HfZrSnS2Te3Se (Cm) by r2SCAN+D3(BJ) → bulk modulus K 25 GPa
Cr$_{2}$SrRb$_{2}$O$_{8}$ (R-3m, No. 166) by GGA-PBEsol → bulk modulus K 40 GPa
Rh$_{2}$RuFeLa$_{4}$Ge$_{8}$ (Cm, No. 8) by PET-OMat-S (machine-learned potential) → bulk modulus K 90 GPa
PdNbTi$_{2}$ (P4/mmm, No. 123) by GGA-PBEsol → bulk modulus K 158 GPa
Pb$_{2}$SnTeO$_{4}$Br$_{2}$ (Amm2, No. 38) by GGA-PBEsol → bulk modulus K 50 GPa
Mg2SeI2 (P-3m1) by r2SCAN+D3(BJ) → bulk modulus K 26 GPa
Bi$_{4}$SiGeO$_{10}$ (Cm, No. 8) by MACE-MPA-0 (machine-learned potential) → bulk modulus K 59 GPa
V$_{2}$Zn$_{3}$O$_{8}$ (R-3m, No. 166) by r²SCAN → bulk modulus K 138 GPa [experiment: V2Zn3O8 (kagome staircase): bulk modulus = 120 GPa (powder, 298 K, XRD compression)]
PtPdLa$_{2}$Si$_{2}$ (Pc, No. 7) by MACE-MPA-0 (machine-learned potential) → bulk modulus K 81 GPa
SrBaLi$_{2}$Sb$_{2}$ (P-3m1, No. 164) by PET-MAD-S 1.6+D3(BJ) (machine-learned potential) → bulk modulus K 34 GPa
SrGaAlSe4 (strontium gallium aluminum selenide) (P4/nbm, no. 125) by GGA-PBEsol → bulk modulus K 34 GPa
HfCoFeSi$_{2}$ (I-4m2, No. 119) by PET-OMat-S (machine-learned potential) → bulk modulus K 189 GPa
SnZnCs$_{2}$Te$_{4}$ (I-42m, No. 121) by DFT-LDA → bulk modulus K 22 GPa
Al$_{3}$Cu$_{7}$ (C2/m, No. 12) by PET-OMat-S (machine-learned potential) → bulk modulus K 128 GPa
wurtzite CdSe (P6$_{3}$mc, No. 186) by r²SCAN → bulk modulus K 52 GPa [experiment: bulk modulus = 53 GPa]
ordered KI$_{0.25}$Cl$_{0.75}$ (Pm-3m, No. 221) by AM05 → bulk modulus K 14 GPa
Zn$_{2}$Au$_{2}$Ti (Cmcm, No. 63) by PET-MAD-S 1.6 (machine-learned potential) → bulk modulus K 127 GPa
CdZn$_{3}$Mg$_{2}$Se$_{4}$Te$_{2}$ (Cm, No. 8) by MACE-MPA-0 (machine-learned potential) → bulk modulus K 44 GPa
SrCsSbBr$_{6}$ (P312, No. 149) by GGA-PBEsol → bulk modulus K 10 GPa
TaMnCoGa (F-43m) by r²SCAN → bulk modulus K 233 GPa
RbSnSe2S (P-1, no. 2) by GGA-PBEsol → bulk modulus K 14 GPa
Pt$_{4}$Pd$_{4}$Si (Cm, No. 8) by PET-MAD-S 1.6 (machine-learned potential) → bulk modulus K 125 GPa
CoMo$_{4}$Ta$_{5}$ (P4/mmm, No. 123) by MACE-MPA-0 (machine-learned potential) → bulk modulus K 248 GPa
Y6P2As3Sb (C2/m) by GGA-PBEsol → bulk modulus K 81 GPa
ordered AlTe$_{0.25}$S$_{0.75}$ (Pm-3m, No. 221) by GGA-PBEsol → bulk modulus K 74 GPa
RuTaSi (P2$_{1}$/m, No. 11) by MACE-MPA-0 (machine-learned potential) → bulk modulus K 214 GPa
Be2Zn2Te3Se (Pm) by GGA-PBEsol → bulk modulus K 58 GPa
GaRhO$_{4}$ (I4$_{1}$md, No. 109) by SevenNet-l3i5 (machine-learned potential) → bulk modulus K 194 GPa
MgSc3S (Pm-3m) by GGA-PBEsol → bulk modulus K 73 GPa
NiPd$_{4}$ (I4/mmm, No. 139) by MEAM (force field) → bulk modulus K 192 GPa
Sb$_{2}$Te$_{5}$ (C2/m, No. 12) by r2SCAN+D3(BJ) → bulk modulus K 11 GPa
HgAg$_{7}$Pd$_{6}$ (C2, No. 5) by PET-MAD-S 1.6 (machine-learned potential) → bulk modulus K 115 GPa